Calculated properties

P63mc BeO(11-20) on P-3m1 SrMg2Sb2(10-11) by r²SCAN+rVV10 -> work of separation 0.340 J/m², shortest distance across 2.29 Å, interface dipole -0.490 eV
aluminum arsenide (111)A on a rhombohedral indium monoselenide (0001) substrate by r²SCAN+rVV10 -> work of separation 0.417 J/m², shortest distance across 2.83 Å, interface dipole 0.441 eV
F-43m AlAs(110) on Fd-3m Si(110) by r²SCAN+rVV10 -> work of separation 2.56 J/m², shortest distance across 2.37 Å, interface dipole -0.519 eV
silver(111) on a lithium cobalt oxide (0001) substrate by r²SCAN+rVV10 (remark: this method failed a lab check: work of separation) -> work of separation 0.762 J/m²